Computed values

MgCd$_2$S$_2$Se (space group I$\bar{4}$m2, No. 119), (001) biaxial strain, ε = +2.4% by PET-MAD-S 1.6 (machine-learned potential) => strain energy E$_s$ 3.914 meV per atom, mean in-plane stress σ$_∥$ (positive = tensile) 0.995 GPa
Ca6HfS8 (space group Fm-3m) by r2SCAN+D3(BJ) => effective mass of electrons 0.55 m_0